## isolated Sn adatom at a close-packed step edge of Ag(100)
transition-state theory on RPBE with r²SCAN+rVV10's prefactor results
remark: the same calculation in r2SCAN+rVV10 missed its lab check on barriers
terrace hopping rate per path at 25 °C: 750 s⁻¹
terrace hopping rate per path at 100 °C: 60000 s⁻¹
terrace hopping rate per path at 250 °C: 9e+06 s⁻¹
terrace hopping rate per path at 400 °C: 1.4e+08 s⁻¹